DFT results

a-HfO$_{2}$ slab with 6.7 surface OH per nm², tris(acetylacetonato)ruthenium adsorbed, 2.39 nm² supercell / transition-state theory on r2SCAN+rVV10 (remark: not checked against measurements; one patch of a glass that a learned potential made) / Arrhenius activation energy of molecular desorption (250 °C): 1.46 eV / log10 of the prefactor of molecular desorption in s⁻¹ (250 °C): 20.9 / log10 of the rate constant of molecular desorption in s⁻¹ (150 °C): 3.5 / log10 of the rate constant of molecular desorption in s⁻¹ (250 °C): 6.9 / log10 of the rate constant of molecular desorption in s⁻¹ (350 °C): 9.1 / log10 of the rate constant of molecular desorption in s⁻¹ (450 °C): 10.7